{"formula": "substitutional H at a site 4.3 Å below the Rh(111) surface", "case": "H sits at the side of the vacancy, whose formation is included", "xc": "rev-vdW-DF2", "z(H) − z(top atoms of clean surface) [Å]": -4.71, "H offset from the lattice site [Å]": 1.24, "distance from the hydrogen atom to its nearest rhodium neighbor [Å]": 1.82, "net Bader charge of H [e]": -0.07, "maximum host-atom displacement Δr_max [Å]": 0.06}